Computed values

Calculations on tetragonal ordered Ge₀.₉Si₀.₁ in I-4m2 ([001]–[100] shear strain: +2.4%) with DFT-r2SCAN yield a calculated lowest direct band-gap energy E_dir of 0.521 eV.

Calculations on tetragonal BiGa₂LaO₆ in P4/mmm (6 GPa) with DFT (LDA) yield a calculated lowest direct band-gap energy E_dir of 2.801 eV.

With HSE06@PBE, we obtain for a freestanding sheet of As₃Bi₂Br₃In₂ a calculated lowest direct band-gap energy E_dir of 1.151 eV.

With DFT (LDA), we obtain for trigonal Al₃As₅In₃P in P3m1 (+1.5% equibiaxial strain in (0001)) a calculated lowest direct band-gap energy E_dir of 0.467 eV.